[r2SCAN] mercury magnesium selenide (Hg₃Mg₂Se₅) (space group R3m): lowest optical phonon at the zone centre (negative if imaginary) = 17.17 cm⁻¹
[r2SCAN+D3(BJ)] ZnPSe₃ (space group R3̄): volume = 23 Å³ per atom
[HSE06] BaSrLaTaO6 (space group Cm) (remark: doubtful: it includes the strain energy of another functional's geometry): energy of mixing from Ba2LaTaO6 and Sr2LaTaO6 in the C2/m structure = 5.437 meV/atom
[HISS] V3Mn2Pd (space group P4/mmm): volume = 12 Å³ per atom
[LAK] defect chalcopyrite zinc aluminum telluride: theoretical smallest direct gap = 2.344 eV
[r2SCAN] WRh2 (space group Cmcm): density of states within about 0.2 eV of the Fermi level = 0.778 states/eV per atom, Drude plasma energy (mean over directions) = 4.794 eV, resistivity times mean free path, ρλ (mean over directions) = 9.485 10⁻¹⁶ Ω m²
[HSE06] sodium copper zirconium oxide (Na₂Cu₂ZrO₄) (space group C2/m) (remark: without LO-TO splitting): top optical phonon = 751 cm⁻¹
[r2SCAN] caesium dichlorobromide (space group P6₃/mmc): density = 2.296 g/cm³, mean distance to the nearest neighbour = 2.690 Å, lattice constant a = 5.758 Å, lattice constant c = 14.29 Å, mean distance from the Cs site to its 6 nearest neighbours = 3.521 Å